Simulation summary

r2SCAN predicts that rhombohedral Ir3Pb2Se2 [R-3m] has an elastic constant C33 of 106.5 GPa, an elastic constant C44 of 43.23 GPa, a Poisson's ratio (Hill average) of 0.294, a longitudinal speed of sound in a polycrystal of 3.408 km/s, a transverse speed of sound in a polycrystal of 1.842 km/s and an elastic Debye temperature of 223.1 K.
GFN1-xTB (tight binding) predicts that trigonal WSSe [P-3m1] (+2.4% uniaxial strain along [1-100]) has an energy relative to the unstrained cell of 5.657 meV/atom and a uniaxial stress, positive in tension of 4.108 GPa.
r2SCAN+rVV10 gives hexagonal CrVTe4 [P-6m2] a net magnetic moment of 0.5 μB/atom.
PBE predicts that orthorhombic LuVB4 [Pbam] has a largest spin moment on one atom of 0.000 μB.